compound; theory; remark; interfacial cleavage energy [J m-2]; W_ad (capped at 2γ_metal) [J m-2]; contact angle (CA) [°]
Rh (001) bonded to β-YF3-structured YF3 (001); r²SCAN+rVV10; this method failed a lab check: a work of adhesion's change between two substrates; 0.810; 0.815; 137